DFT results

Ag2HgGeSe2Te2 (space group No. 42) was studied in PET-OMAD-S (machine-learned potential) (remark: without LO-TO splitting), where its highest zone-center phonon frequency equals 235 cm⁻¹. Within DFT-HSE06, a neutral vacancy on the O sublattice (v(O)) (next to 4 Y) in Y6VO12 (space group No. 148) (simulation box of 38 atoms) is found to have a net spin moment of the cell of 0.000 μB and a largest spin moment on one atom of 0.000 μB. Nb3MoCu2Al6 (space group No. 156) was studied in PET-OMat-S (machine-learned potential), where its bulk modulus equals 144 GPa. Within MS-PBEl, the (11-20) surface of Pt2PdGe4 (space group No. 166) (9.9 Å thick film) is found to have a work function of 4.61 eV. Within DFT-r2SCAN, a neutral vacancy on the C sublattice (V(C)) (next to 6 Nb) in Ti2WNb2C5 (space group No. 160) (40-atom simulation cell, with respect to the elemental phases) is found to have a formation energy of 0.40 eV. Within DFT-HSE06, MnBe5Te6 (space group No. 8) is found to have a volume of 23.9 Å³ per atom. Within rSCAN, Rb2CoF6 (space group No. 225) is found to have a net magnetic moment of 0.56 μB per atom. Within DFT-PBEsol, Zn5STe4 (space group Imm2) is found to have a lowest optical phonon at the zone centre (negative if imaginary) of 43.37 cm⁻¹. YVGe (space group No. 129) was studied in MACE-MPA-0 (machine-learned potential), where its formation energy equals -0.54 eV per atom. Within DFT-r2SCAN, V substituting for Mo in TiWMo2Co12 (space group P-6m2) (1 in 6) is found to have a lattice constant a of 5.038 Å, a lattice constant c of 8.084 Å, a mean distance from the doped site to its 12 nearest neighbours of 2.502 Å and a change in volume per atom of -0.464 %. Within DFT-r2SCAN, a (100) slab of Sc4SiPS2 (thickness ~10 Å, Lu replacing the outermost Sc atoms) (remark: doubtful) is found to have a density of states within about 0.2 eV of the Fermi level of 0.240 states/eV per atom. Y6BSe3S2 (space group C2/m) was studied in DFT-r2SCAN, where its shortest distance between two atoms equals 2.591 Å. Fe3Sn (space group No. 225) was studied in MS-PBEl (remark: doubtful: it includes the strain energy of another functional's geometry), where its formation energy equals 0.04 eV per atom. Within DFT-r2SCAN, Ba2MgAl3Ge4 (space group No. 21) is found to have a lattice constant a of 6.728 Å, a lattice constant b of 6.750 Å and a lattice constant c of 10.29 Å. Within DFT-PBEsol, the (100) surface of Y2ScAu (space group No. 44) (10.7 Å thick film) is found to have a work function of 3.23 eV. Within SG4, the (110) surface of RhInBi (space group No. 216) (16.0 Å thick film) (remark: doubtful: it includes the strain energy of another functional's geometry) is found to have a surface energy of 0.87 J/m².